A nitrogen-for-phosphorus substitution (site 1 of 8) in ordered Ga<sub>1.5</sub>Al<sub>1.5</sub>BP<sub>4</sub> [R3m] (1 in 24) was studied in HSE06, where its calculated largest spacing between adjacent energy levels near the Fermi level equals 1.356 eV and its calculated occupied-unoccupied gap equals 1.356 eV. Within HSE12s, the neutral sodium vacancy in ordered Cs<sub>1.5</sub>Na<sub>1.5</sub>As [R-3m] (32-atom cell) (remark: doubtful) is found to have a calculated largest spacing between adjacent energy levels near the Fermi level of 0.269 eV and a calculated occupied-unoccupied gap of 0.269 eV.